First-principles data

According to LDA, LaLuNb2O8 (lanthanum lutetium niobium oxide) [No. 8] has a mixing energy relative to LaNbO4 and LuNbO4 in the Cmc21 structure of 10.78 meV per atom.